First-principles data

BaIrGa₂ (space group #166) by OFR2 → DOS near EF (about ±0.2 eV) 0.688 states/eV per atom, mean Fermi speed 5.069 10⁵ m/s